Calculated properties

Task: estimate the HSE06@PBE result for HfZrO4 (010) in Pmmn, #59 (3.6 Å film).
Answer: ionisation energy 7.31 eV